formula	space group	system	method	remark	result
wurtzite AlN	-	substitutional Ti impurity at the Al site (Ti_Al), 1E20 defects/cc, defect charge +1, free-carrier scattering off	r²SCAN + T-matrix and Boltzmann transport	this method missed its lab check on dopants that give free carriers; the defect's scattering is probably a little low	300 K lattice thermal conductivity k⊥c 234 W/(m·K); κL ∥ c at 300 K 214 W/(m·K)
diamond cubic Si	Fd3̄m	W interstitial defect (Wᵢ), neutral defects at 1e20 cm⁻³	r²SCAN + T-matrix and Boltzmann transport	this method missed its lab check	lattice thermal conductivity at 300 K with a boundary scattering length of 20 nm 10.9 W/(m·K); lattice thermal conductivity at 300 K with a boundary scattering length of 100 nm 17.7 W/(m·K); lattice thermal conductivity at 300 K with a boundary scattering length of 1000 nm 24.5 W/(m·K)
monoclinic Ga₂O₃	-	substitutional Zn impurity at the Ga site (Zn_Ga), Ga tetrahedral site, q = -1, defect density 1e20 cm⁻³, without phonon–carrier scattering, orientation-averaged	PBEsol (partly with r²SCAN force constants) + T-matrix and Boltzmann transport	the same calculation in r2SCAN missed its lab check on dopants that give free carriers	κ_lat at 300 K with the defects modeled as pure mass disorder 17.0 W/(m·K)
zinc-blende GaAs	F4̄3m	substitutional I impurity at the As site (I_As), 1E20 defects/cc, defect charge +2, free-carrier scattering off	r²SCAN + T-matrix and Boltzmann transport	this method missed its lab check on dopants that give free carriers	κ_lat at 300 K with the defects modeled as pure mass disorder 36.5 W/(m·K)
cubic BAs	F4̄3m	substitutional Be impurity at the B site (Be_B), 1E20 defects/cc, defect charge -1, free-carrier scattering off	PBEsol (partly with r²SCAN force constants) + T-matrix and Boltzmann transport	the same calculation in r2SCAN missed its lab check on dopants that give free carriers	lattice thermal conductivity at 300 K with a boundary scattering length of 20 nm 21.2 W/(m·K); lattice thermal conductivity at 300 K with a boundary scattering length of 100 nm 69.8 W/(m·K); lattice thermal conductivity at 300 K with a boundary scattering length of 1000 nm 178 W/(m·K)
4H-SiC	-	substitutional Mg impurity at the C site (Mg_C), 4H, Mg_C(k), q = +2, 2 unpaired spins, relaxed off-center, no phonon–carrier scattering, n_def = 1×10²⁰ cm⁻³, orientational average	HSE06 (partly with r²SCAN force constants) + T-matrix and Boltzmann transport	the same calculation in r2SCAN missed its lab check on dopants that give free carriers; the defect's scattering is probably a little low; leaves out scattering by the defect's spin or reorientation; may not be converged in the phonon mesh; from a small supercell, whose images affect the defect strongly	lattice thermal conductivity at 300 K with a boundary scattering length of 20 nm 22.2 W/(m·K); lattice thermal conductivity at 300 K with a boundary scattering length of 100 nm 43.5 W/(m·K); lattice thermal conductivity at 300 K with a boundary scattering length of 1000 nm 74.4 W/(m·K)
BN	F4̄3m	substitutional F impurity at the N site (F_N), defects of charge +2, ignoring scattering from mobile carriers	r²SCAN + T-matrix and Boltzmann transport	this method missed its lab check on dopants that give free carriers; the defect's scattering is probably a little low	phonon thermal conductivity at 300 K and a defect density of 1 × 10¹⁷ cm⁻³ 813 W/(m·K); κ_lat(300 K) at a defect concentration of 1×10¹⁸ cm⁻³ 799 W/(m·K); lattice thermal conductivity at 300 K for a defect concentration of 1 × 10¹⁹ cm⁻³ 714 W/(m·K); phononic thermal conductivity at 300 K with 1 × 10²⁰ defects per cubic centimeter 426 W/(m·K); phononic thermal conductivity at 300 K with 1 × 10²¹ defects per cubic centimetre 152 W/(m·K)
cubic diamond (C)	-	Au on a lattice site (Au_C), neutral charge state, spin magnetic moment 3 μB	r²SCAN + T-matrix and Boltzmann transport	this method missed its lab check; leaves out scattering by the defect's spin or reorientation	phonon thermal conductivity at 300 K and a defect density of 1 × 10¹⁷ cm⁻³ 2310 W/(m·K); κ_lat(300 K) at a defect concentration of 1×10¹⁸ cm⁻³ 2160 W/(m·K); lattice thermal conductivity at 300 K for a defect concentration of 1 × 10¹⁹ cm⁻³ 1460 W/(m·K); phononic thermal conductivity at 300 K with 1 × 10²⁰ defects per cubic centimeter 452 W/(m·K)
ZnInGaO₄	R3m	substitutional Al impurity at the In site (Al_In), ordered supercell, charge state 0, 1E+20 defects/cc, isotropic average	PBEsol (partly with r²SCAN force constants) + T-matrix and Boltzmann transport	the same calculation in r2SCAN missed its lab check; the real, disordered material conducts heat much less well	lattice thermal conductivity at 300 K with a boundary scattering length of 20 nm 5.09 W/(m·K); lattice thermal conductivity at 300 K with a boundary scattering length of 100 nm 8.96 W/(m·K); lattice thermal conductivity at 300 K with a boundary scattering length of 1000 nm 15.2 W/(m·K)
rock-salt MgO	-	substitutional B impurity at the Mg site (B_Mg), defect charge -1, B in a relaxed off-site position, scattering by free carriers excluded	HSE06 (partly with r²SCAN force constants) + T-matrix and Boltzmann transport	the same calculation in r2SCAN missed its lab check on dopants that give free carriers; the defect's scattering is probably a little low	phonon thermal conductivity at 300 K and a defect density of 1 × 10¹⁷ cm⁻³ 54.8 W/(m·K); κ_lat(300 K) at a defect concentration of 1×10¹⁸ cm⁻³ 54.5 W/(m·K); lattice thermal conductivity at 300 K for a defect concentration of 1 × 10¹⁹ cm⁻³ 51.5 W/(m·K); phononic thermal conductivity at 300 K with 1 × 10²⁰ defects per cubic centimeter 37.1 W/(m·K); phononic thermal conductivity at 300 K with 1 × 10²¹ defects per cubic centimetre 16.1 W/(m·K)
alpha-GaN	-	substitutional W impurity at the Ga site (W_Ga), 1E20 defects/cc, defect charge +3, free-carrier scattering off	HSE06 (partly with r²SCAN force constants) + T-matrix and Boltzmann transport	the same calculation in r2SCAN missed its lab check on dopants that give free carriers; the defect's scattering is probably a little low; from a small supercell, whose images affect the defect strongly	300 K lattice thermal conductivity k⊥c 92.5 W/(m·K); κL ∥ c at 300 K 84.9 W/(m·K)
zinc-blende GeSi	-	substitutional Ni impurity at the Ge site (Ni_Ge), ordered host, defect in charge state 0	r²SCAN + T-matrix and Boltzmann transport	this method missed its lab check; rough, as it's largely extrapolated to long waves; rough, as its electronic state depends on the k-points; the real, disordered material conducts heat much less well	phononic thermal conductivity at 300 K with 1 × 10²¹ defects per cubic centimetre 6.09 W/(m·K)
wurtzite ZnO	P6₃mc	substitutional F impurity at the O site (F_O), 1E20 defects/cc, defect charge +1, free-carrier scattering off	r²SCAN + T-matrix and Boltzmann transport	this method missed its lab check on dopants that give free carriers; the defect's scattering is probably a little low	300 K lattice thermal conductivity k⊥c 39.1 W/(m·K); κL ∥ c at 300 K 42.1 W/(m·K)
zinc-blende InP	F-43m	Sn on P's site, charge -1, no free-carrier scattering	r²SCAN + T-matrix and Boltzmann transport	this method missed its lab check on dopants that give free carriers; the defect's scattering is probably a little low	phonon thermal conductivity at 300 K and a defect density of 1 × 10¹⁷ cm⁻³ 63.7 W/(m·K); κ_lat(300 K) at a defect concentration of 1×10¹⁸ cm⁻³ 59.8 W/(m·K); lattice thermal conductivity at 300 K for a defect concentration of 1 × 10¹⁹ cm⁻³ 44.6 W/(m·K); phononic thermal conductivity at 300 K with 1 × 10²⁰ defects per cubic centimeter 25.3 W/(m·K); phononic thermal conductivity at 300 K with 1 × 10²¹ defects per cubic centimetre 12.3 W/(m·K)
wurtzite BeO	-	substitutional C impurity at the Be site (C_Be), direction-averaged, q = +2, n_def = 1e20 cm⁻³, carrier-phonon scattering not included	r²SCAN + T-matrix and Boltzmann transport	this method missed its lab check on dopants that give free carriers	κ_lat at 300 K with the defects modeled as pure mass disorder 343 W/(m·K)
zinc-blende AlAs	-	substitutional B impurity at the As site (B_As), 1E20 defects/cc, defect charge -2, free-carrier scattering off	PBEsol (partly with r²SCAN force constants) + T-matrix and Boltzmann transport	the same calculation in r2SCAN missed its lab check on dopants that give free carriers; the defect's scattering is probably a little low	κL (300 K, defect IFC perturbation only) 52.3 W/(m·K)
cubic In₂O₃	-	substitutional N impurity at the O site (N_O), Q = +3 e, N_unpaired = 2, off-site relaxation of N, free-carrier scattering omitted	HSE06 (partly with r²SCAN force constants) + T-matrix and Boltzmann transport	the same calculation in r2SCAN missed its lab check on dopants that give free carriers; the defect's scattering is probably a little low; leaves out scattering by the defect's spin or reorientation; rough, as it's largely extrapolated to long waves; rough, as an atom is too loosely held to be harmonic	phononic thermal conductivity at 300 K with 1 × 10²¹ defects per cubic centimetre 4.03 W/(m·K)
β-Si₃N₄	-	substitutional Zr impurity at the Si site (Zr_Si), neutral defect, directionally averaged	r²SCAN + T-matrix and Boltzmann transport	this method missed its lab check; may not be converged in the phonon mesh; this method makes the pure crystal's conductivity far too high	phonon thermal conductivity at 300 K and a defect density of 1 × 10¹⁷ cm⁻³ 204 W/(m·K); κ_lat(300 K) at a defect concentration of 1×10¹⁸ cm⁻³ 194 W/(m·K); lattice thermal conductivity at 300 K for a defect concentration of 1 × 10¹⁹ cm⁻³ 147 W/(m·K); phononic thermal conductivity at 300 K with 1 × 10²⁰ defects per cubic centimeter 67.9 W/(m·K)
monoclinic HfO2	P21/c	vacancy on O's site, fourfold O site, charge +2, no free-carrier scattering, 1e20 defects/cm³, averaged over directions	r²SCAN + T-matrix and Boltzmann transport	this method missed its lab check on dopants that give free carriers; the defect's scattering is probably a little low; the host's anharmonic force constants fit less well than usual; a lower structure may have been missed; this charge state may not be the stable one	lattice thermal conductivity at 300 K with a boundary scattering length of 20 nm 4.55 W/(m·K); lattice thermal conductivity at 300 K with a boundary scattering length of 100 nm 6.71 W/(m·K); lattice thermal conductivity at 300 K with a boundary scattering length of 1000 nm 9.22 W/(m·K)
α-Al₂O₃	-	Na interstitial defect (Naᵢ), 1E20 defects/cc, defect charge +1, free-carrier scattering off	PBEsol (partly with r²SCAN force constants) + T-matrix and Boltzmann transport	the same calculation in r2SCAN missed its lab check on dopants that give free carriers; the defect's scattering is probably a little low	300 K lattice thermal conductivity k⊥c 31.4 W/(m·K); κL ∥ c at 300 K 31.7 W/(m·K)